* monoclinic ZrO2 in P21/c, Nb on Zr's site next to interstitial F, charge -1, spin 1/2, about C1 symmetry, nucleus: Nb with 7 O at 1.97 to 2.39 Å, part of the defect and with the most spin: DD-PBE0 on HSE06 geometries (remark: not checked against measurements; the sign means little, as η is near 1) ⁹³Nb quadrupolar coupling constant (CQ) -73.2 MHz